Computed values

Calculations on inverse perovskite LiBaH3 with SCAN yield a V/N of 12.8 Å³/atom.
With DFT (LDA), we obtain for Ga2 V1 Zn1 (#119) a V/N of 13.7 Å³/atom.
Calculations on Ba2 O1 S1 (#51) with MACE-MPA-0 (machine-learned potential) yield a V/N of 27.0 Å³/atom.
Calculations on Bi1 Na1 S2 (#160) with DFT-HSE06 yield a V/N of 24.4 Å³/atom.
Calculations on ThBi (R-3m) with DFT-PBEsol yield a V/N of 30.0 Å³/atom.
With DFT-PBEsol, we obtain for HfSeBr2 (R3m) (remark: doubtful: it relaxed to a cell whose proportions differ from the given one's by over 8%) a V/N of 28.6 Å³/atom.
With DFT-PBEsol, we obtain for Ge5SnS5Se (Pm) a V/N of 20.5 Å³/atom.
Calculations on PbGe2SSe2 (Imm2) (at 2 GPa) with DFT (LDA) yield a V/N of 21.9 Å³/atom.